{"formula": "Al3Ba4FN2O17SiSr4Y4", "sg": "Cm", "case": "gap: HSE06, wavelength: 589, thickness: 500", "xc": "r2SCAN with independent particles and HSE06's gap, at 589 nm", "sub-direct-gap refractive index n(589 nm)": 1.97, "optical birefringence at λ = 589 nm (provided ħω is below the direct bandgap)": 0.020}
{"formula": "CuGa2O2(PO4)", "sg": "C2/c", "case": "gap: HSE06, wavelength: 589, thickness: 500", "xc": "r2SCAN with independent particles and HSE06's gap, at 589 nm", "sub-direct-gap refractive index n(589 nm)": 1.55, "optical birefringence at λ = 589 nm (provided ħω is below the direct bandgap)": 0.113}
{"formula": "wadsleyite (Mg2SiO4)", "sg": "Imma", "case": "gap: HSE06, wavelength: 589, thickness: 500", "xc": "r2SCAN with independent particles and HSE06's gap, at 589 nm", "sub-direct-gap refractive index n(589 nm)": 1.67, "optical birefringence at λ = 589 nm (provided ħω is below the direct bandgap)": 0.010}
{"formula": "CoO4Sc2", "sg": "Fd-3m", "case": "gap: HSE06, wavelength: 589, thickness: 500", "xc": "r2SCAN+U with independent particles and HSE06's gap, at 589 nm", "sub-direct-gap refractive index n(589 nm)": 2.01, "optical birefringence at λ = 589 nm (provided ħω is below the direct bandgap)": 0.001}
{"formula": "O25Ti12", "sg": "Cm", "case": "gap: HSE06, wavelength: 589, thickness: 500", "xc": "r2SCAN with independent particles and HSE06's gap, at 589 nm", "sub-direct-gap refractive index n(589 nm)": 2.30, "optical birefringence at λ = 589 nm (provided ħω is below the direct bandgap)": 0.080}
{"formula": "KNbO2", "sg": "P63/mmc", "case": "gap: HSE06, wavelength: 589, thickness: 500", "xc": "r2SCAN with independent particles and HSE06's gap, at 589 nm", "sub-direct-gap refractive index n(589 nm)": 3.17, "optical birefringence at λ = 589 nm (provided ħω is below the direct bandgap)": 1.380}